Computed values

## interstitial O at the asymmetric 53° GB in hexagonal close-packed Ru with boundary planes (12 -10 -2 3)/(-4 -6 10 13), site 118 of 161, sorted from most to least stable with an ML potential, 0.77 solute atoms nm⁻²
RPBE results
remark: not checked against measurements
binding energy relative to the solute's most stable bulk Ru site, negative when bound: -0.35 eV